First-principles data

| Crystal | Symmetry | System | Method | Atomic volume [A^3/atom] |
|---|---|---|---|---|
| tetragonal AgCuAl2S4 | I-42m | - | r2SCAN+D3(BJ) | 19 |
| rhombohedral CoNi2Ag | R-3m | - | PET-OMat-S (machine-learned potential) | 13 |
| ScSb2Se2S2Br | C2/m | -2% uniaxial strain along [010] | HSE06+D3(BJ) | 23 |
| ScCo2Pb | Fm-3m | - | r2SCAN+rVV10 | 15 |